Task: estimate the HSE06 result for an O vacancy with added N near the interface of amorphous HfO2 on amorphous SiO2 (0.3 Å into the amorphous HfO2 from interface 1) (remark: one site in one model; the glass itself may hold the carrier; this method missed its lab check).
Answer: transition level above valence band of amorphous HfO2 (+2/+1) 0.96 eV

Q: What does TASK give for oxygen vacancy (V_O) close to the interface between amorphous HfO₂ and amorphous Al₂O₃ (within a-HfO₂, 1.9 Å beyond interface 1, first shell of 3 Hf) (remark: one site in one model; the defect moves or rebonds away from this site; a lower structure may be missing; the same calculation in HSE06 missed its lab check)?
A: The transition level above valence band of amorphous HfO2 (+2/-2) is 4.25 eV.